Calculated properties

With rev-vdW-DF2, we obtain for atomic Cl adsorbed on Ir(111) precovered with 4.8 AlCl per nm² (1.03 nm² cell) a closest Cl(ads)–Ir(surf) contact of 2.48 Å.